gold(III) phosphate (AuPO4) (C2/c) by DSH → theoretical occupied-unoccupied gap 5.247 eV
Ba5Nb4O15 (P-3m1), Ni substituting for Nb (3-fold site), 1 in 4 by WC → theoretical occupied-unoccupied gap 0.000 eV
F6Fr3Lu (I4/m), neutral fluorine vacancy (6-fold site), cell size N_atoms = 30 by HSE06 → theoretical occupied-unoccupied gap 0.000 eV
In3Ga5As8 (P1), neutral As vacancy (site 7 of 8), 32-atom cell by PBEsol → theoretical occupied-unoccupied gap 0.000 eV
AsIn6P2Sb3 (Pm), tellurium atom occupying an antimony lattice site (site 3 of 3), 1 in every 6 substituted by HSE06 → theoretical occupied-unoccupied gap 0.000 eV
ruthenium diselenide (RuSe2) (Pa-3), neutral ruthenium-on-selenium antisite, cell size N_atoms = 24 by LDA → theoretical occupied-unoccupied gap 0.000 eV
W2Se3Te, S substituting for Se (site 1 of 3) in a sheet, 8.33% S by PBEsol → theoretical occupied-unoccupied gap 0.040 eV
CdHg3Se4 (I-42m), arsenic atom occupying a selenium lattice site, 1 in every 16 substituted by PBEsol → theoretical occupied-unoccupied gap 0.000 eV
CaO5V2 (Pmmn) by vdW-DF-cx (remark: not the ground state) → theoretical occupied-unoccupied gap 0.262 eV
GeHgSb2 (I-42d), boron atom occupying a germanium lattice site, 12.5% B doping by HSE06 → theoretical occupied-unoccupied gap 0.000 eV
AlIn7P2Sb6 (Pm), hafnium atom occupying an indium lattice site (site 3 of 7), 1 in every 14 substituted by r²SCAN → theoretical occupied-unoccupied gap 0.000 eV
Ga4Se3S (Pmc21), neutral Ga vacancy (site 3 of 4), 32-atom cell by r²SCAN+rVV10 → theoretical occupied-unoccupied gap 0.000 eV
Cd5STe4 (Cm) by LDA → theoretical occupied-unoccupied gap 0.081 eV
AsNb2P (C2), antimony atom occupying a phosphorus lattice site (site 2 of 2), 1 in every 9 substituted by HSE06 → theoretical occupied-unoccupied gap 0.000 eV
AlAs3In2 (Cm), germanium atom occupying an aluminum lattice site, 1 in every 5 substituted by PBEsol → theoretical occupied-unoccupied gap 0.000 eV
Pb3Sn3S4Se2 (P-1), neutral S-on-Pb antisite (site 2 of 2), 36-atom cell by PBEsol → theoretical occupied-unoccupied gap 0.089 eV
Cd7Se5Te2 (R3m) by AM05 → theoretical occupied-unoccupied gap 0.073 eV
Cd2O5Zn3 (Imm2), gallium atom occupying a cadmium lattice site, 1 in every 6 substituted by LDA → theoretical occupied-unoccupied gap 0.000 eV
Al5As4GaSb2 (P2), neutral arsenic vacancy (site 1 of 3), cell size N_atoms = 24 by r²SCAN+D4 → theoretical occupied-unoccupied gap 0.000 eV
As2Ga3In3Sb4 (Cm), neutral indium-on-antimony antisite (next to 4 In), cell size N_atoms = 36 by HSE06 → theoretical occupied-unoccupied gap 0.000 eV
GeSi2Sn3 (P3m1) by r²SCAN+rVV10 → theoretical occupied-unoccupied gap 0.000 eV
laitakarite (Bi4Se3), vanadium atom occupying a bismuth lattice site (3-fold site), 1 in every 16 substituted by r²SCAN (remark: doubtful: the moment doesn't fit the electron count, so bands are partly filled on this k-mesh) → theoretical occupied-unoccupied gap 0.000 eV
Ga2AlSb3 (P63mc), neutral Sb vacancy (next to 3 Al and 1 Ga), 36-atom cell by HSE06 → theoretical occupied-unoccupied gap 0.000 eV, maximum site-projected spin moment 0.211 μ_B
lanthanum stannate pyrochlore, rhodium atom occupying a tin lattice site, 1 in every 8 substituted by vdW-DF-C09 → theoretical occupied-unoccupied gap 0.000 eV
stannite copper cadmium tin sulphide, iron atom occupying a copper lattice site, 1 in every 8 substituted by PBEsol → theoretical occupied-unoccupied gap 0.000 eV
Al6C3N2 (R-3m), platinum atom occupying an aluminum lattice site (next to 1 C and 3 N), 1 in every 24 substituted by r²SCAN (remark: doubtful: the moment doesn't fit the electron count, so bands are partly filled on this k-mesh) → theoretical occupied-unoccupied gap 0.000 eV
In4Ga3Sb7 (Imm2), neutral Ga vacancy (site 2 of 3), 28-atom cell by HSE06 → theoretical occupied-unoccupied gap 0.000 eV
MgBeSi2P4 (I-4), Ga substituting for Si (site 1 of 2), 1 in 10 by HSE06 → theoretical occupied-unoccupied gap 0.000 eV
MgS (Pmmn), Bi substituting for Mg (site 2 of 2), 1 in 24 by LDA → theoretical occupied-unoccupied gap 0.253 eV
AuBaSbTe3 (P2_1/m), neutral antimony-on-tellurium antisite (next to 3 Au, 2 Ba and 1 Sb), cell size N_atoms = 24 by HSE06 → theoretical occupied-unoccupied gap 0.000 eV
Sn3Ge2Si2 (P1), neutral Ge vacancy (site 2 of 4), 28-atom cell by LDA → theoretical occupied-unoccupied gap 0.000 eV
AlAsB3P3 (Pm), tellurium atom occupying an arsenic lattice site, 1 in every 8 substituted by WC → theoretical occupied-unoccupied gap 0.000 eV